PET-MAD-S 1.6 (machine-learned potential) predicts that HfO4Sn (space group P-4m2) has a mean atomic volume of 11.3 A^3/atom. r2SCAN0 gives B2O6SnTi (space group R-3) a calculated energy gap of 4.09 eV. PET-OMat-S (machine-learned potential) gives Al4Ni3Ru2W (space group P4mm) (+3% uniaxial strain along [110], other dimensions held) a total energy per atom referenced to zero strain of 10.84 meV/atom and a uniaxial tensile stress (negative in compression) of 8.693 GPa. r2SCAN predicts that As3GaIn3N (space group R3m) (at 8 GPa) has an a of 3.913 angstrom, a cell parameter along the c axis of 39.47 angstrom, a mass per unit volume of 6.213 g/cm3, a mean nearest-neighbor separation of 2.365 angstrom, a shortest In–neighbor distance in the first coordination shell of 2.120 angstrom and a longest center-to-vertex distance in the In coordination polyhedron of 2.527 angstrom. evGW0@PBEsol predicts that LaOSe (space group Cmce) has a median optical excitation energy of 8.236 eV. r2SCAN gives rhombohedral AlLaO3 (space group R-3c) an E_form of -3.69 eV atom⁻¹. Experiment gives it a formation enthalpy of -3588 kJ/mol for La2Al2O6, or -3.7185 eV/atom (298 K). HSE06 predicts that S3Se5Sn3V (space group Pm) has a net spin moment of 0.08 Bohr magnetons per atom. SOGGA gives Co13Ti3 (space group P-6m2) (at 16 GPa) a net spin moment of 0.88 Bohr magnetons per atom. WC predicts that Ba4Ga3Pb (space group Pmm2) (on the lattice of Ba4Ga3Ge) has a calculated energy gap of 0.00 eV. PET-OMat-S (machine-learned potential) gives La5Se4Y (space group I4/m) an E_form of -1.32 eV atom⁻¹. HSE06 predicts that Mg2PbSn2Te5 (space group I4mm) (+2% uniaxial strain along [110]) has an a of 4.482 angstrom, a cell parameter along the c axis of 30.82 angstrom, a mass per unit volume of 6.071 g/cm3, a mean nearest-neighbor separation of 2.987 angstrom, a shortest Pb–neighbor distance in the first coordination shell of 3.137 angstrom and a longest center-to-vertex distance in the Pb coordination polyhedron of 3.233 angstrom. PBEsol predicts that As4Ga4In3Sb3 (space group R3m) has a mean atomic volume of 27.6 A^3/atom. HSE06 gives ordered Ta0.5Nb0.5N (space group Pm) (Pm order with 42% unlike pairs) (remark: doubtful: it includes the strain energy of another functional's geometry) an energy relative to the Pmm2 ordering with 25% unlike pairs of 0.582 meV/atom. r2SCAN gives AgMnS2 (space group P63/mmc) (remark: doubtful: it relaxed to a cell whose proportions differ from the given one's by over 8%) a DOS within ~0.2 eV of EF of 0.416 states/eV per atom, a spin polarisation in the vicinity of the Fermi level of 100 % and a highest spin moment of any atom of 3.911 μ_B. r2SCAN predicts that MnN3Sr3 (space group P63/m) (+0.5% biaxial strain in the (0001) plane) has a net spin moment of 0.19 Bohr magnetons per atom. EAM (force field) predicts that Al2CoCuNi (space group P3m1) has a C44 of 21.35 GPa, a Voigt-Reuss-Hill Poisson ratio ν_VRH of 0.405, a longitudinal wave speed cL in a polycrystal of 5.014 km s⁻¹, a S-wave velocity of the polycrystalline material of 2.001 km s⁻¹ and a Debye temperature from elastic wave velocities of 274.2 K. r2SCAN+rVV10 predicts that Cl (space group Pbca) (at 4 GPa) has a calculated energy gap of 1.90 eV. PET-OMat-S (machine-learned potential) predicts that AuBaSn (space group Pnma) (remark: without LO-TO splitting) has a highest-frequency Γ mode without LO–TO splitting of 127 cm^-1. PET-MAD-S 1.6 (machine-learned potential) predicts that Zn2Si2AsP2Sb (space group P1) has a mean atomic volume of 21.5 A^3/atom. PBEsol+DMFT predicts that Co6Fe2NiSc3 (space group R-3m) has a largest screened d-shell local moment in the paramagnetic phase of 1.333 μ_B, a largest instantaneous d-electron local moment of 2.136 μ_B and a quasiparticle mass enhancement 1/Z of 2.100. PBEsol gives AlBPSb (space group Pm) an E_form of 0.06 eV atom⁻¹. r2SCAN predicts that Ge2V (space group P6222) (+2.4% biaxial strain in the (11-20) plane) has a mean atomic volume of 15.0 A^3/atom. HSE06 gives O6PbSnTi2 (space group Amm2) (-0.5% uniaxial strain along [100]) an a of 3.779 angstrom, a lattice constant b of 7.581 angstrom, a cell parameter along the c axis of 9.492 angstrom, a mass per unit volume of 6.321 g/cm3, a mean nearest-neighbor separation of 1.957 angstrom and a shortest Pb–neighbor distance in the first coordination shell of 2.539 angstrom. HSE06 gives PdPtS6Si2 (space group Cm) a calculated lowest direct band-gap energy E_dir of 2.607 eV.